formula & space group & functional & result \\
\hline
Hg2ClI & I4mm & DFT-PBEsol & calculated energy band gap 1.59 eV \\
α-cristobalite SiO2 & - & DFT-PBEsol & energy difference ΔE with respect to the C2221 phase -9.99 meV atom⁻¹ \\